First-principles data

SnO2(110) (rutile), hydroxylated, with 4.7 terminal OH/nm² and 4.7 bridging OH/nm², C atom (in C2H3O2; bonded to 2 O and C) of the adsorbed product of the step OH* + AcOH → OAc* + H2O, adsorption density 0.78 nm⁻²
functional: PBEsol ΔSCF on r2SCAN+rVV10 geometries
remark: not checked against measurements; the product may have lower forms
core-level C 1s binding-energy shift (relative to C bonded to 2 O and C in gaseous AcOH): -1.45 eV

H-capped Si(110) with H bonded 1:1 to the top-layer Si atoms, surface Si atom (bonded to 2 H and 2 Si; 0.2 Å above the adsorbate-free surface's top heavy atom) beside reacted ClF3 (split into Cl (on Si) and 3 × F (on Si)), adsorption density 0.80 nm⁻²
functional: r2SCAN+rVV10
remark: other products may be lower
shortest bond length Si-H: 1.48 Å
longest bond length Si-H: 1.49 Å
bond length Si-Si: 2.34 Å

MgZnO2 (Pmc21) with 6.25% of the Zn sites occupied by Mo (1.3×10²¹ cm⁻³), ordered alloy, periodic array of neutral dopants, at the undoped r2SCAN lattice, site symmetry 1, no spin-orbit coupling
functional: LAK on r2SCAN geometries
remark: not checked against measurements; another form is close in energy, and other methods may prefer it; its carriers are neither clearly free nor bound
calculated gap between the doped cell's filled and empty bands (at the sampled k-points): 0.027 eV

alpha-Al2O3 [R-3c], defect pair of a substitutional Si impurity at the Al site and a substitutional N impurity at the O site, charge -1, spin 1/2, about C1 symmetry, nucleus: Si with 1 N at 1.68 Å and 2 O at 1.76 to 1.77 Å, part of the defect and with the most spin
functional: PBEsol on HSE06 geometries
remark: this charge is never the stable one
net spin on the atom (in its Voronoi cell): 0.473 electrons